Simulation summary

Compound & Symmetry & Case & Functional & Strain energy per atom [meV atom⁻¹] & Average in-plane stress (tensile positive) [GPa] \\
\hline
ordered In0.5Ga0.25Al0.25As0.75P0.25 & Cm & (001) biaxial strain, ε = +1% & MACE-MPA-0+D3(BJ) (machine-learned potential) & 1.376 & 0.887 \\